Calculated properties

At the GGA-PBEsol level, hexagonal GeSiO4 [P6_3, #173] shows a directional harmonic mean hole mass ⟨1/mh*⟩⁻¹ of 2.130 m₀.